Simulation summary

compound  symmetry  functional  net moment [μB per atom]
BaIn2V4O12  I-4  PBE+U  0.00